gaseous GeH3(OMe), name: methoxygermane
functional: ωB97M-V//ωB97X-D3(BJ)
remark: not checked against measurements; the ion is at best metastable
electron affinity E(optimized neutral) − E(optimized anion): -0.67 eV
VDE of the anion: 1.12 eV

gaseous BMe(NCO), name: (isocyanato)(methyl)boron
functional: ωB97M-V//ωB97X-D3(BJ)
remark: not checked against measurements
electron affinity E(optimized neutral) − E(optimized anion): 0.61 eV

gaseous Ga(OSiH3), name: (siloxo)gallium
functional: CCSD(T)//ωB97X-D3(BJ)
remark: not checked against measurements; more diffuse functions might bind the anion more; the ion is at best metastable
electron affinity E(optimized neutral) − E(optimized anion): -0.03 eV
VDE of the anion: 0.16 eV

gaseous Mn(CO)2, name: dicarbonylmanganese
functional: r2SCAN-D4//ωB97X-D3(BJ)
remark: not checked against measurements; a ground state's spin is unsure
electron affinity E(optimized neutral) − E(optimized anion): 0.68 eV
VDE of the anion: 0.72 eV

gaseous BMe(NH2), name: amido(methyl)boron
functional: r2SCAN-D4//ωB97X-D3(BJ)
remark: not checked against measurements; more diffuse functions might bind the anion more
electron affinity E(optimized neutral) − E(optimized anion): -0.17 eV
VDE of the anion: 0.02 eV

gaseous C6H5Br, name: bromobenzene
functional: r2SCAN-D4//ωB97X-D3(BJ)
remark: not checked against measurements
electron affinity E(optimized neutral) − E(optimized anion): 0.28 eV
VDE of the anion: 2.31 eV

gaseous CH3C(CH2)CO2
functional: ωB97M-V//ωB97X-D3(BJ)
remark: not checked against measurements
electron affinity E(optimized neutral) − E(optimized anion): 3.41 eV

gaseous AlCl3(thf), name: trichloro(tetrahydrofuran)aluminium
functional: ωB97M-V//ωB97X-D3(BJ)
remark: not checked against measurements; the ion is at best metastable; a dipole-bound anion wouldn't show in this basis
adiabatic electron affinity (AEA) with the anion as a loose complex of fragments: -0.04 eV

gaseous SnH3(NHMe), name: trihydrido(methylamido)tin
functional: ωB97M-V//ωB97X-D3(BJ)
remark: not checked against measurements; the ion is at best metastable
electron affinity E(optimized neutral) − E(optimized anion): -0.31 eV
VDE of the anion: 1.08 eV

gaseous SiHCl2I, name: dichloroiodosilane
functional: CCSD(T)//ωB97X-D3(BJ)
remark: not checked against measurements
electron affinity E(optimized neutral) − E(optimized anion): 0.88 eV
VDE of the anion: 2.53 eV

gaseous [LiH]2, name: lithium hydride dimer
functional: B2GP-PLYP-D3(BJ)//ωB97X-D3(BJ)
remark: not checked against measurements; the ion is at best metastable
adiabatic EA (anion rearranges during geometry optimization): 0.05 eV
vertical detachment energy (VDE) of the structurally rearranged anion: 1.02 eV

gaseous mmp, name: 1-methoxy-2-methyl-2-propoxyl radical
functional: B2GP-PLYP-D3(BJ)//ωB97X-D3(BJ)
electron affinity E(optimized neutral) − E(optimized anion): 1.99 eV

gaseous CH3CH2P(O)OH
functional: ωB97M-V//ωB97X-D3(BJ)
remark: not checked against measurements
electron affinity E(optimized neutral) − E(optimized anion): 1.88 eV

gaseous GaMe2(NHtBu), name: (tert-butylamido)dimethylgallium
functional: r2SCAN-D4//ωB97X-D3(BJ)
remark: not checked against measurements; the ion is at best metastable
electron affinity E(optimized neutral) − E(optimized anion): -0.07 eV
VDE of the anion: 0.69 eV

gaseous WO2(OEt), name: ethoxodioxotungsten
functional: ωB97M-V//ωB97X-D3(BJ)
remark: not checked against measurements
electron affinity E(optimized neutral) − E(optimized anion): 2.09 eV

gaseous SiH3(NCO), name: (isocyanato)silane
functional: r2SCAN-D4//ωB97X-D3(BJ)
remark: not checked against measurements; the ion is at best metastable
electron affinity E(optimized neutral) − E(optimized anion): -0.26 eV
VDE of the anion: 1.36 eV

gaseous RuF2(OH), name: difluoro(hydroxo)ruthenium
functional: ωB97M-V//ωB97X-D3(BJ)
remark: not checked against measurements; a ground state's spin is unsure
electron affinity E(optimized neutral) − E(optimized anion): 2.42 eV

gaseous Ta(O)H2, name: dihydridooxotantalum
functional: ωB97M-V//ωB97X-D3(BJ)
remark: not checked against measurements; a ground state's spin is unsure; spin-contaminated
electron affinity E(optimized neutral) − E(optimized anion): 1.30 eV
VDE of the anion: 1.50 eV

gaseous TeOF3, name: trifluorooxotellurium
functional: CCSD(T)//ωB97X-D3(BJ)
electron affinity E(optimized neutral) − E(optimized anion): 4.78 eV

gaseous InBr2(NCMe), name: (acetonitrile)dibromoindium
functional: ωB97M-V//ωB97X-D3(BJ)
remark: not checked against measurements
adiabatic electron affinity (AEA) with the anion as a loose complex of fragments: 3.23 eV

gaseous Mo(PH3), name: (phosphine)molybdenum
functional: CCSD(T)//ωB97X-D3(BJ)
remark: not checked against measurements; a species has a lower, rearranged form; the ion is at best metastable
electron affinity E(optimized neutral) − E(optimized anion): 0.49 eV

gaseous CH3, name: methyl radical
functional: PBE0-D3(BJ)//ωB97X-D3(BJ)
remark: this method's mean absolute error is over its lab check's limit
electron affinity E(optimized neutral) − E(optimized anion): -0.07 eV

gaseous TiCl(OMe)2, name: chlorodimethoxotitanium
functional: CCSD(T)//ωB97X-D3(BJ)
remark: not checked against measurements; a ground state's spin is unsure
electron affinity E(optimized neutral) − E(optimized anion): 0.44 eV
VDE of the anion: 0.95 eV

gaseous AlMe(OH2), name: aqua(methyl)aluminium
functional: CCSD(T)//ωB97X-D3(BJ)
remark: not checked against measurements; more diffuse functions might bind the anion more; the ion is at best metastable; a dipole-bound anion wouldn't show in this basis
adiabatic electron affinity (AEA) with the anion as a loose complex of fragments: 0.02 eV